Ni6IrPd [Fm-3m] / r²SCAN / K0: 207 GPa
Hf12CdPbGe4C6 [P-6] / r²SCAN / K0: 152 GPa
W7O16 [Imm2] / r²SCAN+U / K0: 196 GPa
Na2MgSnSi4O12 [C2] / r²SCAN / K0: 112 GPa
NbMo6S8 [P-1] / r²SCAN / K0: 67 GPa
Y2MnOs3 [P63/mmc] / r²SCAN / K0: 172 GPa
Y3ScSb4 [Pm-3m] / r²SCAN+rVV10 / K0: 67 GPa
Cr4SeS3 [I4/mmm] / r²SCAN+rVV10 / K0: 96 GPa
Sc5Ni2Sb [I4/mcm] / r²SCAN / K0: 80 GPa
Ir9Zn5GaSi3 [P3m1] / r²SCAN / K0: 261 GPa
PtGe2Se6 [C2/m] / r²SCAN+D4 / K0: 37 GPa
Th9O10Te8 [I4/mmm] / r²SCAN+rVV10 / K0: 72 GPa